Simulation summary

| formula | space group | case | method | remark | result |
|---|---|---|---|---|---|
| Ge(001)-(2×1):H surface, apart from the reacting sites | - | reaction SbH3(g) → SbH2* + H* (dissociative adsorption; SbH2 goes to the Sn atom and H to the Ge atom) at the two atoms of one dimer (bare Ge and bare Sn), 2.56 nm² cell | RPBE//r2SCAN+rVV10 | not checked against measurements; one fragment hasn't reached its own site; other bonds change too | energy of the product relative to the separated reactants -0.72 eV |
| m-zirconia | - | (Ti_Zr + N_O) complex, in its lowest form at each charge | HSE06 | the supercell may bias an open shell's anisotropy; a charge isn't stable at this strain; not checked against measurements | ε(+3/+2) − E_VBM at ΔV/V = +1.5% (hydrostatic) 2.042 eV; defect level E(+3/+2) − Ev, (001) biaxial strain of +2% 2.100 eV |
| tetragonal Al₃Ru₂ | I4/mmm | vacancy-mediated osmium diffusion, on Al's site, paired with a vacancy of Al | PBEsol on r2SCAN geometries | the same calculation in r2SCAN missed its lab check; an upper bound | Ea for diffusion at constant cv 0.38 eV |
| HfO₂/Ge(001) | - | O atom (bonded to 1 Ge at 1.75 Å and 1 Hf at 2.10 Å with an angle of 155°; 3.2 Å from the defect's centre; 0.6 Å into the amorphous HfO2 from the interface) at a Ge dangling bond (backed by three Ge) with added F (charge 0; 0.1 Å into the amorphous HfO2 from the interface) in a stack | PBEsol ΔSCF on HSE06 geometries | atoms' shifts narrowly missed their lab check; one small model of the interface; includes a wider rearrangement of the stack; atoms move off their sites | ΔBE(O 1s) vs. the interior mean of defect-free amorphous HfO₂ -0.51 eV; initial-state O 1s CLS vs. the mean line of the defect-free a-HfO₂ interior 0.24 eV; core-hole screening part of the oxygen 1s XPS peak shift from the mean position inside the defect-free amorphous HfO₂ layer -0.75 eV |
| polar orthorhombic (Pca21) HfO₂ with Y on 6.25% of the cation sites and W on 3.12% of the cation sites | - | stress-free, one quasi-random Hf29Y2WO64 cell | HSE06 | - | εr^S (static, mean) 21.8; static dielectric constant along the long a axis at fixed strain 19.0; strain-clamped static dielectric constant εbb 23.9; static dielectric constant along the polar c axis at fixed strain 22.6 |
| clean (111) surface of iridium | - | Si atom (in a molecule with no bond to the surface; bonded to 3 Cl and Si; one of 2 alike) of intact adsorbed Si2Cl6, coverage 0.98 per nm² | PBEsol ΔSCF on r2SCAN+rVV10 geometries | not checked against measurements; at best metastable, as a reacted form is lower; a charge-transfer final state, so the main line may lie higher | Si 2p3/2 binding energy shift with respect to Si bound to 3 Cl and another Si in gaseous Si₂Cl₆ (adsorbate-free surface's work function added) -1.00 eV |
| bixbyite indium oxide | Ia3̄ | (N_O + Ga_In) complex, charge 0, spin 1/2, on the In site with 6 O at a mean 2.19 Å, about C1 symmetry, nucleus: N with 1 Ga at 2.00 Å and 3 In at 2.18 to 2.49 Å, part of the defect and with the most spin | HSE06 | - | isotropic ¹⁴N hfcc 24.9 MHz; ¹⁴N dipolar HFCC A_dip (A∥ = A_iso + 2A_dip) 37.0 MHz; ¹⁴N nuclear quadrupole coupling constant 4.96 MHz; quadrupole asymmetry parameter 0.23; Voronoi spin population of the atom 0.839 electrons; PAW-sphere s spin population of the atom 0.019 electrons |
| cubic carbon | Fd3̄m | Te_C at the (111) intrinsic stacking fault, charge 0 | r2SCAN (VASP) | - | Bader charge of Te at the site nearest the fault plane 1.7 e; closest tellurium–carbon contact at the position nearest the plane of the fault 1.907 Å; distance of the Te atom from its nominal position when occupying the site nearest the fault plane 0.15 Å; Q_Bader(Te), far from the fault 1.7 e; minimum Te–C distance far from the fault plane 1.921 Å; Te off-site displacement (far from the fault plane) 0.23 Å |
| hydroxylated α-cristobalite SiO₂(101) (single silanols, 4.9 OH/nm²) | - | band of the O-H stretch of weakly hydrogen-bonded OH bonded to Si (one mode per cell) at the reacting site after the step Y-O-H* + HfCl4 → Y-O-HfCl3* + HCl (earlier: YCp3 binds at O-H and loses Cp as CpH, then H2O replaces the grafted group's Cp with OH, releasing CpH (twice)), 1.6 nm² cell | r2SCAN+rVV10 | not checked against measurements; one OH had gained or lost an atom beforehand, which the equation doesn't show; the product may have lower forms | IIR per cell (E ⊥ surface) 110 km/mol |
| 3C-silicon carbide | F4̄3m | Ti_C, charge +1, 1 unpaired electron, Ti relaxed off the site, like an interstitial beside a vacancy, no free-carrier scattering, 1e20 defects/cm³ | HSE06 (partly with r2SCAN force constants) + T-matrix and Boltzmann transport | the same calculation in r2SCAN missed its lab check on dopants that give free carriers; the defect's scattering is probably a little low; leaves out scattering by the defect's spin or reorientation; from a small supercell, whose images affect the defect strongly | mean phonon-defect scattering rate at 2 THz (force-constant perturbation only) 0.42 ns⁻¹; mean phonon-defect scattering rate at 3 THz (force-constant perturbation only) 2.6 ns⁻¹; mean phonon-defect scattering rate at 4 THz (force-constant perturbation only) 12 ns⁻¹; mean phonon-defect scattering rate at 6 THz (force-constant perturbation only) 180 ns⁻¹; mean phonon-defect scattering rate at 8 THz (force-constant perturbation only) 240 ns⁻¹; mean phonon-defect scattering rate at 12 THz (force-constant perturbation only) 170 ns⁻¹ |
| IrO2 | P42/mnm | dissolved Re, rich limits set by the pure elements or spontaneous vacancies, ignoring other compounds | r2SCAN | not checked against measurements | equilibrium Ea for interstitial diffusion from the ground-state site, Ir-rich 6.71 eV; equilibrium Ea for interstitial diffusion from the ground-state site, O-rich 9.57 eV |
| hexagonal tantalum nitride | P6̄m2 | vacancy-mediated yttrium diffusion, on Ta's site, paired with a vacancy of Ta | PBEsol on r2SCAN geometries | not checked against measurements | binding energy of the solute–vacancy pair (positive values mean binding) 0.86 eV |
| clean hexagonal La₂O₃(0001) | - | intact adsorbed SiMe3(NMe2), coverage 0.83 per nm² | r2SCAN on r2SCAN+rVV10 geometries | - | vacuum-level shift upon adsorption (vs. the adsorbate-free surface) -0.44 eV |
| aqueous cleavage of the Si-O bond of Si(CH3)2-O in the ring Si(CH3)2O(SiH2O) (a cluster model of a low-k organosilicate) by HF with H3O⁺ | - | 3 further explicit waters, etchant at 1 mol/L, its parts already together, associative path | ωB97M-V/SMD//B3LYP-D4 | this method missed its lab check | free energy of activation ΔG_act (25 °C, max. rise from reactants or any prior minimum) 36.3 kJ mol⁻¹; lg(k/s⁻¹) per bond from Eyring theory at 25 °C and c(preassociated etchant) = 1 mol/L 6.4 |
| substrate-free alpha-Al₂O₃ film (R3̄c corundum) with (0001) orientation and 7 layers of cations | - | indexed on a 4.8 × 4.8 × 13.0 Å cell, 2×2 cell, bare, doped with 2 Mg for Al and 1 O vacancy per 78 Å² cell, dopants in the middle layers | LDA on r2SCAN+rVV10 geometries | not checked against measurements | solution energy (taking up rock-salt MgO and giving off corundum) 1.549 eV per Mg; unsigned change in vacuum-level step relative to the undoped film 0.00 eV |
| decomposition CH₃N(CH₃)CHC(CH₃)O* → N(CH₃)₂* + CH₃C(CH)O* on CuAl(001) in its η2 phase (Al/Cu-terminated, axes b < c < a) | - | - | harmonic transition-state theory on optB88-vdW//rev-vdW-DF2 | the same calculation in rev-vdW-DF2 missed its lab check on barriers | lg(k_fwd/s⁻¹) at 200 °C 8.2; lg(k_fwd/s⁻¹) at 300 °C 9.2; lg(k_fwd/s⁻¹) at 400 °C 9.9; log10 kb (s⁻¹ per site, unit coverages) at 300 °C 0.1 |